[HSE06 ΔSCF on r2SCAN+rVV10 geometries] bare Cu2O(111), surface Cu atom (bonded to O, and to N of the adsorbate; 0.4 Å below the adsorbate-free surface's top heavy atom; one of 2 alike) beside intact adsorbed HfCp(NMe2)3, coverage 0.81 per nm² (remark: its lab check passed, but had no case like this; another termination may be more stable; the surface is metastable, as it has a lower form; partly dissociated, with a bond stretched by over 18%; less sure for a transition metal in a compound): Cu 2p3/2 chemical shift referenced to the substrate's own Cu 2p3/2 line = 0.21 eV